With PBEsol+DMFT, we obtain for In replacing Ir (In_Ir) in Al3Co2Ir (No. 123) (1-in-4 replacement) a largest lasting moment of a d shell in the paramagnet of 0.297 μB and a largest instantaneous moment of a d shell of 1.340 μB. With PBEsol+DMFT, we obtain for AlFe2Ti3(101) (No. 123) (film thickness 5.6 Å) a largest lasting moment of a d shell in the paramagnet of 0.495 μB, a largest instantaneous moment of a d shell of 1.830 μB and a mass enhancement of the quasiparticles of 1.341. With PBEsol+DMFT, we obtain for VGeSb(100) (No. 129) (film thickness 5.4 Å) a largest lasting moment of a d shell in the paramagnet of 2.021 μB and a largest instantaneous moment of a d shell of 2.671 μB. With PBEsol+DMFT, we obtain for Mg replacing Cr (Mg_Cr) (4-fold site) in Cr23C6 (No. 225) (1-in-23 replacement) a largest lasting moment of a d shell in the paramagnet of 0.648 μB and a largest instantaneous moment of a d shell of 2.166 μB. Calculations on ZnFe (No. 123) with PBEsol+DMFT yield a largest lasting moment of a d shell in the paramagnet of 1.865 μB and a largest instantaneous moment of a d shell of 2.305 μB. With PBEsol+DMFT, we obtain for vanadium replacing In in tetragonal silver indium sulfide (1-in-10 replacement) a largest lasting moment of a d shell in the paramagnet of 2.043 μB and a largest instantaneous moment of a d shell of 2.364 μB. With PBEsol+DMFT, we obtain for CoFe2Mn(11-20) (No. 187) (film thickness 4.9 Å) a largest lasting moment of a d shell in the paramagnet of 3.906 μB and a largest instantaneous moment of a d shell of 3.995 μB. Calculations on Cr replacing W (Cr_W) in hexagonal ditungsten trinitride (1-in-16 replacement) with PBEsol+DMFT yield a largest lasting moment of a d shell in the paramagnet of 0.362 μB and a largest instantaneous moment of a d shell of 1.865 μB. Calculations on Hg7MnS8 (No. 115) (pair in the far arrangement) with PBEsol+DMFT yield a largest lasting moment of a d shell in the paramagnet of 4.758 μB and a largest instantaneous moment of a d shell of 4.784 μB. With PBEsol+DMFT, we obtain for the (11-20) surface of Ba2NiP (R3m) (6.1 Å film) a largest lasting moment of a d shell in the paramagnet of 0.010 μB, a largest instantaneous moment of a d shell of 0.909 μB and a mass enhancement of the quasiparticles of 1.030. With PBEsol+DMFT, we obtain for Ca4RuO6 (R-3c) a largest lasting moment of a d shell in the paramagnet of 1.683 μB and a largest instantaneous moment of a d shell of 2.048 μB. With PBEsol+DMFT, we obtain for a neutral Se vacancy (site 3 of 3) in W3VS5Se3 (P3m1) (36-atom cell) a largest lasting moment of a d shell in the paramagnet of 0.520 μB and a largest instantaneous moment of a d shell of 1.842 μB. With PBEsol+DMFT, we obtain for Co2YLa(010) (No. 38) (film thickness 6.0 Å) a largest lasting moment of a d shell in the paramagnet of 0.842 μB, a largest instantaneous moment of a d shell of 1.598 μB and a mass enhancement of the quasiparticles of 1.773. Calculations on a neutral vacancy on the Se sublattice (V_Se) (next to 1 In and 3 Ti) in InTi4CuSe8 (No. 119) (supercell of 28 atoms) with PBEsol+DMFT yield a largest lasting moment of a d shell in the paramagnet of 0.629 μB and a largest instantaneous moment of a d shell of 1.600 μB. With PBEsol+DMFT, we obtain for D019 SnFe3 (No. 194) a largest lasting moment of a d shell in the paramagnet of 1.887 μB and a largest instantaneous moment of a d shell of 2.381 μB. Calculations on tetragonal Ni2BaP4 with PBEsol+DMFT yield a largest lasting moment of a d shell in the paramagnet of 0.056 μB, a largest instantaneous moment of a d shell of 0.976 μB and a mass enhancement of the quasiparticles of 1.145. Calculations on neutral In on the S site (In_S) (4-fold site) in InCo4S8 (No. 216) (supercell of 26 atoms) with PBEsol+DMFT yield a largest lasting moment of a d shell in the paramagnet of 0.201 μB and a largest instantaneous moment of a d shell of 1.404 μB. With PBEsol+DMFT, we obtain for neutral Co on the Sc site (Co_Sc) in AuCo4Sc (No. 216) (supercell of 24 atoms) a largest lasting moment of a d shell in the paramagnet of 1.256 μB and a largest instantaneous moment of a d shell of 1.791 μB. Calculations on Ni replacing Si (Ni_Si) in Ir2Si (No. 62) (1-in-8 replacement) with PBEsol+DMFT yield a largest lasting moment of a d shell in the paramagnet of 0.216 μB and a largest instantaneous moment of a d shell of 1.067 μB. Calculations on a neutral vacancy on the Fe sublattice (V_Fe) (site 1 of 3) in Fe3RuSr4O12 (No. 123) (supercell of 40 atoms) with PBEsol+DMFT yield a largest lasting moment of a d shell in the paramagnet of 3.450 μB and a largest instantaneous moment of a d shell of 3.644 μB. Calculations on Ga3CoTi2(10-10) (No. 194) (film thickness 8.7 Å) with PBEsol+DMFT yield a largest lasting moment of a d shell in the paramagnet of 0.425 μB, a largest instantaneous moment of a d shell of 1.691 μB and a mass enhancement of the quasiparticles of 1.398. Calculations on Hf replacing Sc (Hf_Sc) in MnScAsO (No. 129) (1-in-8 replacement) with PBEsol+DMFT yield a largest lasting moment of a d shell in the paramagnet of 1.988 μB and a largest instantaneous moment of a d shell of 2.660 μB. With PBEsol+DMFT, we obtain for Ba4TiCoO8 (Cmmm) a largest lasting moment of a d shell in the paramagnet of 1.056 μB and a largest instantaneous moment of a d shell of 1.583 μB. Calculations on a (100) film of Fe4YGe2 (≈7 Å thick, Ge → Si substitution at the outermost Ge sites) with PBEsol+DMFT yield a largest lasting moment of a d shell in the paramagnet of 1.815 μB and a largest instantaneous moment of a d shell of 2.361 μB. Calculations on Sc replacing Ga (Sc_Ga) in L12 GaFe3 (1-in-8 replacement) with PBEsol+DMFT yield a largest lasting moment of a d shell in the paramagnet of 1.661 μB and a largest instantaneous moment of a d shell of 2.263 μB. Calculations on ordered Zr0.5Ti0.5GeO4 (No. 82) with PBEsol+DMFT yield a largest lasting moment of a d shell in the paramagnet of 0.009 μB and a largest instantaneous moment of a d shell of 1.150 μB. With PBEsol+DMFT, we obtain for Zr substituting for Hf in HfMoFe4 (F-43m) (1 in 4) a largest lasting moment of a d shell in the paramagnet of 1.004 μB and a largest instantaneous moment of a d shell of 2.075 μB. Calculations on Au replacing Nb (Au_Nb) in lithium niobite (LiNbO2) (No. 194) (1-in-8 replacement) with PBEsol+DMFT yield a largest lasting moment of a d shell in the paramagnet of 0.225 μB and a largest instantaneous moment of a d shell of 1.498 μB. With PBEsol+DMFT, we obtain for a neutral vacancy on the Zr sublattice (V_Zr) in Zn4FeZr (No. 216) (supercell of 24 atoms) a largest lasting moment of a d shell in the paramagnet of 1.865 μB and a largest instantaneous moment of a d shell of 2.454 μB. With PBEsol+DMFT, we obtain for Fe4ZrP2 (No. 136) a largest lasting moment of a d shell in the paramagnet of 0.903 μB and a largest instantaneous moment of a d shell of 1.959 μB. Calculations on V2ScB6 (No. 191) with PBEsol+DMFT yield a largest lasting moment of a d shell in the paramagnet of 0.148 μB and a largest instantaneous moment of a d shell of 1.781 μB. Calculations on BiMnS2 (No. 12) with PBEsol+DMFT yield a largest lasting moment of a d shell in the paramagnet of 2.581 μB and a largest instantaneous moment of a d shell of 2.948 μB.